Simulation summary

With GGA-PBEsol, we obtain for Ir4Pt2AlCo5 in I4/mmm (remark: doubtful) an enthalpy of mixing ΔH$_{mix}$ from the P4/mmm end members Ir$_2$PtAl$_3$ and Ir$_2$PtCo$_3$ of 35.77 meV atom⁻¹, a polycrystalline Poisson's ratio ν (Hill average) of 0.277, a longitudinal sound speed in the polycrystalline material of 5.259 km/s, an aggregate shear-wave velocity V$_S$ of 2.919 km/s and an elastic Debye temperature θ$_D$ of 414.9 K.